Calculated properties

AlSb (F-43m) with Zn on 6.25% of the Al sites (1.1×10²¹ cm⁻³) (periodic array of neutral dopants, at the undoped r2SCAN+rVV10 lattice, site symmetry -43m) was studied in r²SCAN (remark: not checked against measurements), where its mean NN distance dNN of Zn equals 2.628 Å, its magnitude of the Zn off-centring from the lattice site equals 0.00 Å and its mean NN distance dNN of the replaced atom (undoped host) equals 2.667 Å. An O atom (of a hydroxyl; neighbours Zn at 2.01 Å (which has 4 O), In at 2.10 Å (5 O), In at 2.54 Å (6 O); H at 0.997 Å; 1.0 Å from the defect) at interstitial H (charge +1; as a hydroxyl; nearest metals Zn at 2.3 Å, Zn at 2.5 Å, In at 2.8 Å, In at 2.8 Å and In at 3.0 Å) in amorphous In-Zn oxide (In:Zn = 1:3) (1 eV broadening, energy scale calibrated to ZnO's measured peak) was studied in LAK with a full core hole on r2SCAN geometries (remark: such values missed their lab check; a learned potential made the glass; includes a lasting rearrangement of the glass), where its photon energy at which the O K-edge absorption cross section first reaches 0.25 Mb equals 533.27 eV, its center of gravity of the O K-edge absorption from 528 to 548 eV equals 539.49 eV, its X-ray absorption peak energy Ep (O K edge, 1st of 2 peaks) equals 537.7 eV and its photon energy of O K-edge absorption peak 2 of 2 equals 541.9 eV. A Zn atom (bonded to 5 O; 3.48 Å from the defect) at interstitial H (charge -1; as H on metal; nearest metals Zn at 1.6 Å, Ga at 1.8 Å, Zn at 2.4 Å, Ga at 3.0 Å and Zn at 3.1 Å) in non-crystalline Ga-Zn oxide of metal composition Ga:Zn = 1:1 was studied in HSE06 on r2SCAN geometries (remark: such values missed their lab check; a learned potential made the glass; usually not the lowest form at this charge), where its C_Q(⁶⁷Zn) equals -21.1 MHz. Within GGA-PBEsol, the band of the O-H stretch of hydrogen-bonded OH bonded to two Hf (2 modes per cell) at the reacting site before the step O-H* + SiH3(NSi2H6) → O-SiH3* + disilazane on hydroxylated monoclinic HfO2(-111) with terminal and bridging OH densities of 2.3 and 2.3 nm⁻² respectively (simulation cell of 1.3 nm²) (remark: not checked against measurements) is found to have an integrated IR absorption intensity per cell, polarised along the surface normal of 93 km/mol. Within r2SCAN+rVV10, a self-standing CeO2(110) film of 8 cationic layers derived from the bulk Fm-3m fluorite structure (double-sided HCl adsorption, 2 per side per 42 Å² cell) (remark: not checked against measurements; sensitive to the arrangement of H) is found to have an average bond length in cation layer 1 from the surface with the higher vacuum level of 2.348 Å, an average bond length in cation layer 2 from the surface with the higher vacuum level of 2.356 Å, an average bond length in cation layer 3 from the surface with the higher vacuum level of 2.352 Å, an average bond length in cation layer 4 from the surface with the higher vacuum level of 2.349 Å, an average bond length in cation layer 5 from the surface with the higher vacuum level of 2.349 Å and an average bond length in cation layer 6 from the surface with the higher vacuum level of 2.352 Å. Within HISS, sulfur incorporated on the oxygen sublattice adjacent to zirconium incorporated on the silicon sublattice in quartz (silica) (P3221, #154) (overall spin moment 0 μB when the defect charge is +2, 1 μB when it is +1, metastable arrangement when it is +2) (remark: it has rearranged away from the named sites) is found to have a mass-weighted displacement ΔQ between charge states +2 and +1 of 7.78 amu^½ Å and a peak atomic displacement for the +2/+1 charge-state pair of 0.73 Å. Within HSE, aluminum incorporated on the lanthanum sublattice adjacent to an oxygen vacancy in hexagonal lanthanum oxide (charge -2, spin 1, on the O site with 4 La at a mean 2.39 Å, about C1 symmetry, nucleus: La with 6 O at 2.38 to 2.84 Å, with the most spin) (remark: the ground state is unsure; probably depends on the cell's size) is found to have a Voronoi atomic spin population ρ of 0.178 electrons, a s-orbital spin population in the atom's PAW sphere of 0.002 electrons, a Np↑ − Np↓ in the atom's PAW sphere of 0.008 electrons, a d-projected spin magnetization within the atom's PAW sphere of 0.059 electrons and an atomic f spin population ρf (PAW sphere) of 0.012 electrons. Within r²SCAN, lanthanum incorporated on the iridium sublattice in IrAl (Pm-3m, #221) (remark: not checked against measurements; the ideal crystal is unstable in this method; may not be converged with the cell's size) is found to have a solution energy of La relative to bulk La and bulk Ir of 6.66 eV. Within r²SCAN, an aluminum–arsenic divacancy in AlAs (aluminum arsenide) (charge 0, atom: Al with 3 As at 2.39 to 2.41 Å, 3.0 Å from the defect) is found to have an Al Bader charge q (ground state) of 1.89 e and a Δq_Bader(Al) relative to the pristine bulk of -0.10 e. Within r2SCAN+rVV10 on r2SCAN geometries, the recoil ejection of Cl from the surface of (110) surface of molybdenum, initially bare, with 4.8 chlorine atoms added per square nanometer (T = 0 K, cell area A = 0.84 nm², outward recoil ⊥ surface, Cl bound to 3 substrate Mo atoms, height −0.01 Å relative to the topmost atom) (remark: the same calculation in r2SCAN missed its lab check on differences between elements' cohesive energies) is found to have an unrelaxed removal energy of neutral Cl (all atoms fixed) of 4.68 eV. a single Al atom adsorbed on Ir(100) was studied in transition-state theory on PBEsol with r2SCAN+rVV10's prefactor (remark: the same calculation in r2SCAN+rVV10 missed its lab check on barriers), where its hopping rate per path in the easiest direction at 25 °C equals 5.8e-07 s⁻¹, its hopping rate per path in the easiest direction at 100 °C equals 0.0041 s⁻¹, its hopping rate per path in the easiest direction at 250 °C equals 100 s⁻¹ and its hopping rate per path in the easiest direction at 400 °C equals 28000 s⁻¹. Phosphorus incorporated on the silicon sublattice adjacent to yttrium incorporated on the hafnium sublattice in hafnon (hafnium silicate) (charge +1, spin 1/2, about Cs symmetry, nucleus: O with 1 Si at 1.63 Å and 2 Hf at 2.13 to 2.26 Å, 2.7 Å from the atom with the most spin, mean of 2 alike) was studied in r2SCAN on HSE06 geometries (remark: in a test radical the isotropic part was over 25% off the all-electron value), where its ¹⁷O isotropic hyperfine coupling constant equals -6.76 MHz and its electron–nuclear dipolar coupling constant T for ¹⁷O (A∥ = A_iso + 2T) equals -8.73 MHz. Oxygen incorporated on the carbon sublattice in 3C-silicon carbide (spin-polarized, total moment 0 μB at charge state +2 and 1 μB at charge state +1) was studied in HSE (remark: such barriers missed their lab check, and real ones can be far lower), where its ΔEb for electron capture, q = +2 (classical, from potential energy curves along the configuration coordinate) equals 0.10 eV and its nonradiative electron capture barrier in the Marcus approximation, charge state +2 before capture equals 0.10 eV. Within rev-vdW-DF2, the band of the Si-H stretch of SiH bonded to Ge and two Si (one mode per cell) beside the reacting site before the step PH3(g) → PH2* + H* (at two bonded surface atoms (bare Ge and bare Ge)) on Si(110) slab with H atoms on the remaining surface sites (simulation cell of 1.3 nm²) is found to have a band position (harmonic approximation) of 2048 cm⁻¹. Within r2SCAN ΔSCF on r2SCAN+rVV10 geometries, a C atom (bonded to 3 H and C; 2.1 Å above the adsorbate-free surface's top heavy atom; one of 2 alike) of intact adsorbed GaEt3 on clean m-ZrO2(-111) (θ = 0.75 nm⁻²) (remark: its lab check passed, but had no case like this) is found to have an EB(C 1s) (adsorbate-free surface E_vac = 0, calibrated to one experimental line) of 289.17 eV. Within B3LYP-D4/C-PCM, aqueous acid attack by H3O⁺ on cluster-modeled ZnTe (Zn(OH)(H2O)2-TeH) with hydrolytic Zn-Te bond rupture (3 additional explicit water molecules, 1 M etchant, hydrolysis) (remark: this method missed its lab check; the metal has fewer neighbors than in many solids, so may react far more easily than its film; the metal may hold too few waters; ωB97M-V's barriers on metals are below measured ones) is found to have a Gibbs free energy at 25 °C of the upper point relative to the lower point (points taken from the ωB97M-V barrier) of 56.3 kJ mol⁻¹. Within PBE0-D3(BJ) on r2SCAN+rVV10 geometries, one H2 molecule in a-GeO2 (lowest-energy site in one cell, centered 2.72 Å from the nearest atom of the pristine glass, shortest contact H–O 2.52 Å) (remark: not checked against measurements; a learned potential made the glass) is found to have a gas insertion energy E_ins (w.r.t. the free gas, negative for binding) of -0.14 eV. An F atom (in F3Si; bonded to Si; one of 2 alike) of reacted SiF4 (split into F3Si (on O and Ti) and F (on Ti)) on bare (101) surface of anatase TiO2 (θ = 0.86 nm⁻²) was studied in r2SCAN ΔSCF on r2SCAN+rVV10 geometries (remark: its lab check passed, but had no case like this; other products may be lower), where its EB(F 1s) (adsorbate-free surface E_vac = 0, calibrated to one experimental line) equals 692.52 eV. An O atom (bonded to 1 In and 2 Ga; 3.28 Å from the defect) at interstitial H (charge -1; as a hydroxyl; nearest metals Ga at 2.3 Å, Ga at 2.6 Å, In at 2.6 Å, In at 2.9 Å and Ga at 3.1 Å) in non-crystalline In-Ga oxide of metal composition In:Ga = 1:1 was studied in r²SCAN (remark: not checked against measurements; a learned potential made the glass; metals trap two of the electrons, and in HSE06 such forms are almost never as stable as charge +1; includes a lasting rearrangement of the glass; without the cell's charged background, about 0.2 eV higher per unit of positive charge; with the core hole its sign may differ), where its initial-state contribution to the O 1s binding energy shift from the average over O atoms in the defect-free film equals 0.68 eV and its initial-state O 1s core-level binding energy shift relative to the same atom in the defect-free structure equals 0.02 eV. The reaction TiCl3* → TiCl2* + Cl* (further dissociation; following TiCl4 → TiCl3* + Cl*; the grafted Ti is bonded to seven Co of the surface) on Co(0001) surface, no adsorbates or surface termination groups (surface supercell of 0.84 nm²) was studied in transition-state theory on RPBE//r2SCAN+rVV10 (remark: not checked against measurements), where its log₁₀ of the first-order rate constant for barrier crossing at 100 °C, in s⁻¹ equals 5.3, its log₁₀ of the first-order rate constant for barrier crossing at 200 °C, in s⁻¹ equals 6.9, its log₁₀ of the first-order rate constant for barrier crossing at 300 °C, in s⁻¹ equals 7.9 and its log₁₀ of the first-order rate constant for barrier crossing at 400 °C, in s⁻¹ equals 8.6. Within HSE, carbon incorporated on the aluminum sublattice adjacent to magnesium incorporated on the aluminum sublattice in α-alumina (R-3c, #167) (charge +2, spin 1, about C1 symmetry, nucleus: Al with 6 O at 1.79 to 2.01 Å, 3.3 Å from the atom with the most spin) is found to have a ²⁷Al CQ of -4.52 MHz, an EFG asymmetry parameter η of 0.49, a Voronoi atomic spin population ρ of -0.009 electrons, a s-orbital spin population in the atom's PAW sphere of -0.003 electrons, a Np↑ − Np↓ in the atom's PAW sphere of -0.005 electrons and a d-projected spin magnetization within the atom's PAW sphere of -0.001 electrons. Phosphorus incorporated on the tellurium sublattice adjacent to a tellurium vacancy in CdTe (cadmium telluride) (charge +1, Cs symmetry, local vibrational mode: the highest of 4 found about its light atoms, mainly a stretch of Cd-P) was studied in PBEsol at r2SCAN's lattice, where its harmonic wavenumber for a supercell of 64 lattice sites with single-k-point sampling equals 323 cm⁻¹. Within r2SCAN+rVV10//rev-vdW-DF2, ScI3* + H* → ScI2* + HI* on Al/Sc-terminated Al3Sc(111) with 10.3 H/nm² precoverage (A = 1.16 nm²) (remark: the same calculation in rev-vdW-DF2 missed its lab check on clean surfaces' barriers; the path's real top is probably higher; only an estimate, as no saddle converged) is found to have an Ea relative to separately adsorbed reactants of 2.54 eV. Within ωB97M-V//ωB97X-D3(BJ), gaseous Nb(iPr)Cl4 (name: tetrachloro(isopropyl)niobium) is found to have a Nb 4d weight in the excess-electron MO of the relaxed anion of 72 %, a Cl 3p weight in the excess-electron MO of the relaxed anion of 20 %, a weight of the relaxed anion's excess-electron orbital outside the span of the occupied free-atom shells of 5 % and a r_rms of the extra electron's orbital in the relaxed anion of 1.6 Å. Within ωB97X-D3(BJ), the Sn(CH2)(CH3)3 + CH4 abstraction channel of the gas-phase Sn(CH3)4 + CH3 reaction is found to have a q_Hirshfeld(Sn) in product 1 of 0.51 e, a d(C–H) of the new bond in the second product of 1.10 Å, a MBO of the newly formed C–H bond in product 2 of 1.00 and a C Hirshfeld charge (product 2) of -0.17 e. Within r2SCAN on HSE06 geometries, zirconium incorporated on the gallium sublattice adjacent to the oxygen self-interstitial in monoclinic gallium oxide (charge 0, spin 1/2, on the Ga site with 6 O at a mean 2.00 Å, about C1 symmetry, nucleus: O with 3 Ga at 1.84 to 1.94 Å, 2.19 Å from the atom with the most spin) (remark: this charge is never the stable one) is found to have a ¹⁷O nuclear quadrupole coupling e²Qq/h of 4.19 MHz and a Voronoi atomic spin population ρ of 0.144 electrons. the tetragonal polymorph of Hf0.5Zr0.5O2 (P42/nmc) with cerium replacing 12.5% of the host cations (εxx = εyy = -2% referred to the polar phase's (111) plane, this phase's own lowest-energy orientation, one SQS realization, Hf14Zr14Ce4O64) was studied in GGA-PBEsol (remark: the same calculation in r2SCAN+rVV10 missed its lab check; the tetragonal cell is distorted, and is tetragonal only on average), where its relative energy with respect to the ferroelectric Pca2_1 film equals 5.3 meV per formula unit. a 5-atom Ta cluster on Rh(111) (unreacted with the surface) was studied in r2SCAN+rVV10 (remark: this method missed its lab check; the program warned about an electronic state; the slab's magnetism may be an artefact), where its heaped or upright minus flat-lying energy difference equals 1.10 eV. a near-interface N vacancy complexed with 2 H atoms for Si3N4 on the polar faces of GaN (1.5 Å deep in a-Si3N4 on Ga-face GaN (0001), interface 1) was studied in HSE (remark: one site in one model; one charge is only metastable; the glass itself may hold the carrier; the passivant doesn't stay bonded at the defect; the defect moves or rebonds away from this site; this method missed its lab check), where its E(+2/+1) − EV, with EV of GaN equals 0.35 eV. Within r2SCAN ΔSCF on r2SCAN+rVV10 geometries, a surface Zn atom (bonded to 3 O, and to F of the adsorbate; 1.0 Å below the adsorbate-free surface's top heavy atom; Zn-O 1.86 to 1.96 Å, Zn-adsorbate F 2.01 Å; one of 3 alike) beside the adsorbed product of the step WF5* → WF4* + F* (earlier: WF6 dissociates at its bond to F) on clean wurtzite ZnO(10-10) (θ = 0.75 nm⁻²) (remark: its lab check passed, but had no case like this; the product may have lower forms) is found to have a zinc 2p3/2 core-electron binding energy shift (ΔCEBE) from the same level in the substrate of 0.17 eV, a ΔBE_initial(Zn 2p3/2) vs. substrate peak of -0.04 eV and a core-hole screening contribution to the Zn 2p3/2 BE shift relative to the substrate signal of 0.21 eV. Vacancy-mediated scandium diffusion in NbAl3 (niobium trialuminide) (I4/mmm, #139) (Al-site substitutional–vacancy pair, vacancy also on the Al site) was studied in optB86b-vdW on r2SCAN geometries (remark: not checked against measurements), where its vacancy–solute binding energy, positive for attraction equals 0.01 eV. Within binary-encounter-Bethe (BEB) theory on G0W0 levels//ωB97X-D3(BJ), gaseous BH(OMe)2 (name: dimethoxyborane) (remark: not checked against measurements) is found to have a σ_ion (total, electron impact, 12 eV) of 0.0762 Å², a σ_ion (total, electron impact, 15 eV) of 0.900 Å², a σ_ion (total, electron impact, 20 eV) of 3.14 Å², a σ_ion (total, electron impact, 30 eV) of 6.87 Å², a σ_ion (total, electron impact, 50 eV) of 10.3 Å² and a σ_ion (total, electron impact, 70 eV) of 11.2 Å².